First-principles data

Within GGA-PBEsol, Sc2NiAl (Pmm2) is found to have a bulk modulus K of 85 GPa.

Ag1 Ge2 Mg4 Pt1 (P-6m2, No. 187) was studied in GGA-PBEsol, where its bulk modulus K equals 75 GPa.

Within GGA-PBEsol, B4 Ga1 P4 Sb1 (I-4, No. 82) is found to have a bulk modulus K of 134 GPa.

Within GGA-PBEsol, Nb1 W3 (P4₂/mmc, No. 131) is found to have a bulk modulus K of 282 GPa.

Be3Zn3Te4Se2 (P1) was studied in HSE06, where its bulk modulus K equals 58 GPa.

Within PET-OMat-S (machine-learned potential), Al2 As5 B2 Ga1 (R3m, No. 160) is found to have a bulk modulus K of 79 GPa.

Ni1 Pt2 Sc1 (P4/mmm, No. 123) was studied in optPBE-vdW, where its bulk modulus K equals 177 GPa.

Within PET-OMat-S (machine-learned potential), Al6 Nb2 Ni3 Rh1 (I4mm, No. 107) is found to have a bulk modulus K of 158 GPa.

Within GGA-PBEsol, Al2 In1 P2 Sb1 (I-4m2, No. 119) is found to have a bulk modulus K of 67 GPa.

Nb1 Si4 W1 (P4/nmm, No. 129) was studied in PET-OMat-S (machine-learned potential), where its bulk modulus K equals 186 GPa.

Within MACE-MPA-0 (machine-learned potential), Au4 Bi3 Sb1 Sr4 (P-43m, No. 215) is found to have a bulk modulus K of 44 GPa.

Within SevenNet-l3i5 (machine-learned potential), ordered Bi₂AsSe₀.₅S₁.₅ (Cm, No. 8) is found to have a bulk modulus K of 18 GPa.

Within GGA-PBEsol, P3 W2 (P-6m2, No. 187) is found to have a bulk modulus K of 193 GPa.

Within SevenNet-0 (machine-learned potential), Pb5Se4Te (C2/m) is found to have a bulk modulus K of 41 GPa.

Mo4 Nb1 W1 (P-3m1, No. 164) was studied in GGA-PBEsol, where its bulk modulus K equals 270 GPa.

Within MACE-MPA-0 (machine-learned potential), Zr2Hf3TiO2 (Imm2) is found to have a bulk modulus K of 142 GPa.